Simulation summary

The reaction PH3(g) → PH2* + H* (dissociative adsorption; PH2 goes to the Al atom and H to the Sb atom) at two bonded surface atoms (bare Al and bare Sb) on clean AlSb (110) (1.61 nm² surface cell) was studied in r²SCAN+rVV10, where its transition-state Bader charge of the reacting Sb atom equals -1.06 e, its transition-state Bader charge of the reacting Al atom equals 1.88 e, its transition-state Bader charge of the reacting P atom equals 0.60 e and its transition-state Bader charge of the reacting H atom equals -0.41 e.